Simulation summary

1. m-hafnium dioxide, $\mathrm{P_{O}}$ defect, O site with 3 Hf ligands, mean bond length 2.08 Å, net spin moment 1 μB when the charge is +2 and 0 μB when it is +1, metastable geometry at charge +1: DD-r2SCAN (remark: it has rearranged away from the named sites; one charge is never the lowest (negative U); such values missed their lab check) lattice relaxation energy in charge state +2, starting from the relaxed structure of charge state +1 1.00 eV, S$_{HR}$ in charge state +2, from the geometry of charge state +1 25, ħΩ (charge +2, +2/+1 configuration coordinate) 33 meV, lattice relaxation energy in charge state +1, starting from the relaxed structure of charge state +2 1.01 eV, S$_{HR}$ in charge state +1, from the geometry of charge state +2 26, ħΩ (charge +1, +2/+1 configuration coordinate) 33 meV
2. alpha-quartz silicon(IV) oxide, $\mathrm{P_{O}}$ defect, net spin moment: 1 μB for charge +4, 0 μB for charge +3, metastable defect configuration for charge +4: HISS (remark: it has rearranged away from the named sites; one charge is never the lowest (negative U); an unsure charge correction; such values missed their lab check) lattice relaxation energy in charge state +4, starting from the relaxed structure of charge state +3 2.40 eV, lattice relaxation energy in charge state +3, starting from the relaxed structure of charge state +4 2.85 eV
3. diamond cubic Si (Fd-3m), Ge on Si's site next to a vacancy of Si, net spin 0 μB at charge +2 and 1 μB at charge +1: HSE06 hybrid DFT (remark: such values missed their lab check) lattice relaxation energy in charge state +2, starting from the relaxed structure of charge state +1 0.16 eV, S$_{HR}$ in charge state +2, from the geometry of charge state +1 15, ħΩ (charge +2, +2/+1 configuration coordinate) 11 meV, lattice relaxation energy in charge state +1, starting from the relaxed structure of charge state +2 0.11 eV, S$_{HR}$ in charge state +1, from the geometry of charge state +2 12, ħΩ (charge +1, +2/+1 configuration coordinate) 9 meV